Computed values

[rev-vdW-DF2] trigonal PtVS4 in P-3m1, no. 164: theoretical energy band gap = 0.00 eV
[GLLB-SC] tetragonal ordered In0.25Ga0.25Al0.5N in P-42m, no. 111: theoretical energy band gap = 3.11 eV